DFT results

| Formula | Symmetry | System | Theory | Theoretical VBM–CBM gap [eV] | observed |
|---|---|---|---|---|---|
| (1 0 0)-oriented Cd₂Hg₂ZnS₅ surface | I4̄m2 | 6.1 Å slab | r²SCAN | 1.59 | - |
| Co4Pt4Ni | I4/mmm | - | HSE06 | 0.00 | - |
| LiAuH₂ | R3̄m | - | HSE06 | 1.00 | - |
| HfZr₂TiO₈ | C222 | - | GW (G₀W₀@r2SCAN) | 4.98 | - |
| (1 1 0)-oriented MgRhSb surface | F4̄3m | 8.7 Å slab | r2SCAN+SOC | 0.00 | - |
| (112̄0)-oriented Zn₂In₂O₅ surface | R3m | 5.2 Å slab | r²SCAN | 1.13 | Zn2In2O5 (phase not stated): band gap = 2.9 eV (3.6e+20 carriers per cm³) |
| Al₂Te₅ | Cmc2₁ | - | r2SCANh | 1.71 | - |
| Mo4TeSe2S5 | - | sheet | GW (G₀W₀@PBE) | 2.37 | - |